Simulation summary

PBEsol ΔSCF on r2SCAN+rVV10 geometries run on pristine monoclinic HfO2(001), surface O atom (bonded to Hf, and to C of the adsorbate; 0.7 Å above the adsorbate-free surface's top heavy atom) beside reacted hexafluoroacetylacetone (enol) (split into C5HF6O2 (on Hf and O) and H (on O)), adsorbate coverage of 0.95 per nm² (remark: its lab check passed, but had no case like this; the surface is metastable, as it has a lower form; other products may be lower) finished: EB(O 1s) (adsorbate-free surface E_vac = 0, calibrated to one experimental line) = 536.83 eV, O 1s binding energy shift relative to the substrate peak = 0.64 eV
RPBE ΔSCF on r2SCAN+rVV10 geometries run on adsorbate-free Cu(100), O atom (bonded to C, and to 2 Cu of the surface; one of 2 alike) of intact adsorbed Mo(CO)6, adsorbate coverage of 0.99 per nm² (remark: its lab check passed, but had no case like this; at best metastable, as a reacted form is lower) finished: EB(O 1s) (EF = 0, calibrated to one experimental line) = 531.29 eV
HSE06 ΔSCF on r2SCAN+rVV10 geometries run on OH-terminated amorphous Ta2O5 (4.7 OH nm⁻²), surface O atom (bonded to H and Ta, and to Ti of the adsorbate; donating an H bond to O; 1.1 Å below the adsorbate-free surface's top heavy atom) beside the adsorbed product of the step O-H* + Ti(OiPr)4 → O-Ti(OiPr)3* + iPrOH, adsorbate coverage of 0.79 per nm² (remark: its lab check passed, but had no case like this; one small patch, and a learned potential made the glass; the surface is metastable, as it has a lower form; the product may have lower forms) finished: EB(O 1s) (adsorbate-free surface E_vac = 0, calibrated to one experimental line) = 536.04 eV, O 1s binding energy shift relative to the substrate peak = 0.72 eV
HSE06 ΔSCF on r2SCAN+rVV10 geometries run on bare (010) β-Ga2O3, surface O atom (bonded to Ga, and to Mo of the adsorbate; 0.2 Å above the adsorbate-free surface's top heavy atom) beside intact adsorbed MoO2Cl2, adsorbate coverage of 0.73 per nm² (remark: its lab check passed, but had no case like this; the surface is metastable, as it has a lower form; at best metastable, as a reacted form is lower) finished: EB(O 1s) (adsorbate-free surface E_vac = 0, calibrated to one experimental line) = 537.20 eV, O 1s binding energy shift relative to the substrate peak = 0.90 eV
HSE06 ΔSCF on r2SCAN+rVV10 geometries run on OH-terminated amorphous SiO2 (4.1 OH nm⁻²), surface O atom (bonded to H and Si, and to Ru of the adsorbate; donating an H bond to O; 1.6 Å below the adsorbate-free surface's top heavy atom) beside the adsorbed product of the step O-H* + O-Ru(EtCp)* → (O)2Ru* + EtCpH (earlier: Ru(EtCp)(dmpd) binds at O-H and loses dmpd as Hdmpd; dmpd = 2,4-dimethylpentadienyl), adsorbate coverage of 0.69 per nm² (remark: its lab check passed, but had no case like this; one small patch, and a learned potential made the glass; the surface is metastable, as it has a lower form; the product may have lower forms) finished: EB(O 1s) (adsorbate-free surface E_vac = 0, calibrated to one experimental line) = 538.39 eV, O 1s binding energy shift relative to the substrate peak = 0.22 eV
PBEsol ΔSCF on r2SCAN+rVV10 geometries run on hydroxylated rutile SnO2(110) with 4.7 terminal and 4.7 bridging OH per nm², O atom (in CHO2; bonded to C, and to Sn of the surface) of the adsorbed product of the step OH* + HCOOH → O2CH* + H2O, adsorbate coverage of 0.78 per nm² (remark: its lab check passed, but had no case like this; the product may have lower forms) finished: EB(O 1s) (adsorbate-free surface E_vac = 0, calibrated to one experimental line) = 537.36 eV, O 1s binding energy shift relative to the substrate peak = 1.42 eV
RPBE ΔSCF on r2SCAN+rVV10 geometries run on adsorbate-free Pd(111), O atom (in C5O5W; bonded to C; O-C 1.14 Å) of reacted W(CO)6 (split into C5O5W (on Pd) and CO (on Pd)), adsorbate coverage of 0.95 per nm² (remark: its lab check passed, but had no case like this; other products may be lower; a charge-transfer final state, so the main line may lie higher) finished: EB(O 1s) (EF = 0, calibrated to one experimental line) = 532.37 eV
PBEsol ΔSCF on r2SCAN+rVV10 geometries run on fluorinated wurtzite ZnO(10-10) (F coverage 11.9 nm⁻²), surface O atom (bonded to 3 Zn; 2.7 Å below the adsorbate-free surface's top heavy atom) beside intact adsorbed SiMe2(NMe2)2, adsorbate coverage of 0.75 per nm² (remark: its lab check passed, but had no case like this; the surface is metastable, as it has a lower form; a bond of the surface opens) finished: EB(O 1s) (adsorbate-free surface E_vac = 0, calibrated to one experimental line) = 536.56 eV, O 1s binding energy shift relative to the substrate peak = -0.63 eV
LAK ΔSCF on r2SCAN geometries run on amorphous Al2O3 film with Mo(110) top and bottom electrodes and 6.2 × 10¹⁴ cm⁻² of extra oxygen, O atom (bonded to 1 Al at 1.78 Å, 2 Mo at 2.02 to 2.15 Å and 1 La at 2.35 Å; bonded to the added La; 1.4 Å outside the electrode's outer plane) at La on Mo's site (0.6 Å outside the electrode's outer plane) in a stack (remark: atoms' shifts narrowly missed their lab check; one small model of the interface; the stack has a lower, rebuilt form; the oxide's binding energies are probably too high) finished: O 1s core-electron binding energy (CEBE) from the Fermi level, with one-line calibration to experiment = 530.63 eV
PBEsol ΔSCF on r2SCAN+rVV10 geometries run on OH-terminated amorphous Al2O3 (7.2 OH nm⁻²), surface O atom (bonded to 2 Al, and to Zr of the adsorbate; 0.7 Å below the adsorbate-free surface's top heavy atom) beside reacted Zr(NMe2)4 (turned into C8H25N4Zr (with H from the slab, on O)), adsorbate coverage of 0.45 per nm² (remark: its lab check passed, but had no case like this; one small patch, and a learned potential made the glass; the surface is metastable, as it has a lower form; other products may be lower) finished: EB(O 1s) (adsorbate-free surface E_vac = 0, calibrated to one experimental line) = 535.44 eV, O 1s binding energy shift relative to the substrate peak = -0.60 eV
r2SCAN ΔSCF on r2SCAN+rVV10 geometries run on bare bixbyite In2O3(111), surface O atom (bonded to 3 In, and to Hf of the adsorbate; 0.3 Å below the adsorbate-free surface's top heavy atom) beside intact adsorbed Hf(NEtMe)4, coverage 0.56 per nm² (remark: its lab check passed, but had no case like this) finished: EB(O 1s) (adsorbate-free surface E_vac = 0, calibrated to one experimental line) = 535.13 eV, O 1s binding energy shift relative to the substrate peak = 0.19 eV, initial-state component of the O 1s binding energy shift with respect to the substrate line = 0.10 eV, final-state contribution to the O 1s core-level shift relative to the substrate peak = 0.09 eV
PBEsol ΔSCF on r2SCAN+rVV10 geometries run on O(2×2)/Ru(0001) surface with hcp-site O at 1/4 ML coverage, surface O atom (bonded to 3 Ru, and to Mo of the adsorbate; 0.2 Å above the adsorbate-free surface's top heavy atom) beside intact adsorbed Mo(NtBu)2(NMe2)2, adsorbate coverage of 0.57 per nm² (remark: its lab check passed, but had no case like this) finished: EB(O 1s) (EF = 0, calibrated to one experimental line) = 530.87 eV
LAK ΔSCF on r2SCAN geometries run on monoclinic ZrO2(010) between TiN(001) electrodes with 5.5 more O per nm², O atom (bonded to 3 Zr at 2.09 to 2.11 Å; 2.8 Å from the defect's centre; 4.7 Å into the monoclinic ZrO2(010) from the electrode's outer plane) at interstitial O (4.3 Å into the monoclinic ZrO2(010) from the electrode's outer plane) in a stack (remark: atoms' shifts narrowly missed their lab check; one small model of the interface; includes a wider rearrangement of the stack; the oxide's binding energies are probably too high) finished: O 1s core-electron binding energy (CEBE) from the Fermi level, with one-line calibration to experiment = 530.22 eV
PBEsol ΔSCF on r2SCAN+rVV10 geometries run on hydroxylated monoclinic ZrO2 (001) facet with 7.5 μ-OH groups per nm², surface O atom (bonded to 2 Zr, and to Hf of the adsorbate; 0.2 Å below the adsorbate-free surface's top heavy atom; O-Zr 2.05 to 2.13 Å, O-adsorbate Hf 2.04 Å; one of 2 alike) beside the adsorbed product of the step O-H* + O-Hf(C5H5)(NMe2)2* → (O)2Hf(C5H5)(NMe2)* + HNMe2 (earlier: HfCp(NMe2)3 binds at O-H and loses NMe2 as HNMe2), adsorbate coverage of 0.93 per nm² (remark: its lab check passed, but had no case like this; the product may have lower forms) finished: EB(O 1s) (adsorbate-free surface E_vac = 0, calibrated to one experimental line) = 534.95 eV, O 1s binding energy shift relative to the substrate peak = -0.18 eV
r2SCAN ΔSCF on r2SCAN+rVV10 geometries run on bare (0001) β-Si3N4, O atom (bonded to C, and to Si of the surface; O-C 1.33 Å, O-surface Si 1.71 Å; one of 2 alike) of intact adsorbed dicobalt hexacarbonyl tert-butylacetylene, adsorbate coverage of 0.67 per nm² (remark: its lab check passed, but had no case like this; the surface is metastable, as it has a lower form; partly dissociated, with a bond stretched by over 18%; at best metastable, as a reacted form is lower; a bond of the surface opens; less sure, as electrons probably drifted into a level that the hole pulls down) finished: EB(O 1s) (adsorbate-free surface E_vac = 0, calibrated to one experimental line) = 537.59 eV
PBEsol ΔSCF on r2SCAN geometries run on Mo(110)/m-HfO2(010)/Mo(110) stack with 5.6 extra O atoms per nm², O atom (bonded to 1 Al at 2.06 Å and 3 Hf at 2.08 to 2.23 Å; bonded to the added Al; 4.4 Å into the monoclinic HfO2(010) from the electrode's outer plane) at Al on Hf's site (3.3 Å into the monoclinic HfO2(010) from the electrode's outer plane) in a stack (remark: atoms' shifts narrowly missed their lab check; one small model of the interface; atoms move off their sites; the oxide's binding energies are probably too high) finished: O 1s core-electron binding energy (CEBE) from the Fermi level, with one-line calibration to experiment = 531.28 eV
LAK ΔSCF on r2SCAN geometries run on amorphous Al2O3 film with W(110) top and bottom electrodes and 6.2 × 10¹⁴ cm⁻² of extra oxygen, O atom (bonded to 1 Si at 1.61 Å and 2 Al at 1.83 to 1.97 Å; bonded to the added Si; 3.8 Å into the amorphous Al2O3 from the electrode's outer plane) at Si on Al's site (3.1 Å into the amorphous Al2O3 from the electrode's outer plane) in a stack (remark: atoms' shifts narrowly missed their lab check; one small model of the interface; the stack has a lower, rebuilt form; includes a wider rearrangement of the stack; the oxide's binding energies are probably too high) finished: O 1s core-electron binding energy (CEBE) from the Fermi level, with one-line calibration to experiment = 532.95 eV
PBEsol ΔSCF on r2SCAN+rVV10 geometries run on bare Cu2O(111), O atom (bonded to H and C; donating an H bond to O) of intact adsorbed hexafluoroacetylacetone (enol), coverage 0.81 per nm² (remark: its lab check passed, but had no case like this; another termination may be more stable; the surface is metastable, as it has a lower form; includes a rearrangement of the slab; at best metastable, as a reacted form is lower) finished: EB(O 1s) (adsorbate-free surface E_vac = 0, calibrated to one experimental line) = 537.62 eV, O 1s binding energy shift relative to the substrate peak = 1.61 eV
PBEsol ΔSCF on r2SCAN+rVV10 geometries run on bare Si0.5Ge0.5(100), with buckled dimers (p(2×2)), O atom (bonded to C, and to Si of the surface) of intact adsorbed CO2, coverage 0.82 per nm² (remark: one random arrangement of the alloy) finished: EB(O 1s) (adsorbate-free surface E_vac = 0, calibrated to one experimental line) = 536.59 eV
r2SCAN ΔSCF on r2SCAN+rVV10 geometries run on bare diamond(100), with symmetric dimers (2×1), O atom (in CH3O; bonded to C, and to C of the surface) of reacted MeOH (split into CH3O (on C) and H (on C)), coverage 0.99 per nm² (remark: other products may be lower) finished: EB(O 1s) (adsorbate-free surface E_vac = 0, calibrated to one experimental line) = 538.11 eV
PBEsol ΔSCF on r2SCAN+rVV10 geometries run on hydroxylated (111)-oriented slab of bixbyite Y2O3 with 3.1 bridged OH groups per nm², O atom (in C5HF6O2; bonded to C, and to Y of the surface; one of 2 alike) of reacted hexafluoroacetylacetone (enol) (split into C5HF6O2 (on Y) and H (on O)), adsorbate coverage of 0.52 per nm² (remark: its lab check passed, but had no case like this; other products may be lower; less sure, as electrons probably drifted into a level that the hole pulls down) finished: EB(O 1s) (adsorbate-free surface E_vac = 0, calibrated to one experimental line) = 536.23 eV, O 1s binding energy shift relative to the substrate peak = 3.08 eV
PBEsol ΔSCF on r2SCAN+rVV10 geometries run on adsorbate-free Al(111), O atom (bonded to C and Si; O-C 1.44 Å, O-Si 1.61 Å; one of 2 alike) of intact adsorbed Si(OEt)4, adsorbate coverage of 0.91 per nm² (remark: its lab check passed, but had no case like this; the hole is probably overscreened in this small cell) finished: EB(O 1s) (EF = 0, calibrated to one experimental line) = 533.60 eV
HSE06 ΔSCF on r2SCAN+rVV10 geometries run on AlN(10-10) with coadsorbed OH and H, one on each first-layer Al and N atom, respectively, surface O atom (bonded to Al, and to B of the adsorbate; 0.1 Å below the adsorbate-free surface's top heavy atom) beside intact adsorbed BCl3, adsorbate coverage of 1.08 per nm² (remark: its lab check passed, but had no case like this; the surface is metastable, as it has a lower form; a bond of the surface opens) finished: EB(O 1s) (adsorbate-free surface E_vac = 0, calibrated to one experimental line) = 535.43 eV
PBEsol ΔSCF on r2SCAN geometries run on TiN(001)/monoclinic HfO2(010)/TiN(001) capacitor with excess oxygen (3.7 atoms/nm²), O atom (bonded to 3 Hf at 2.01 to 2.15 Å; 2.7 Å from the defect's centre; 4.3 Å into the monoclinic HfO2(010) from the electrode's outer plane) at N on O's site (2.1 Å into the monoclinic HfO2(010) from the electrode's outer plane) in a stack (remark: atoms' shifts narrowly missed their lab check; one small model of the interface; the oxide's binding energies are probably too high) finished: O 1s core-electron binding energy (CEBE) from the Fermi level, with one-line calibration to experiment = 530.50 eV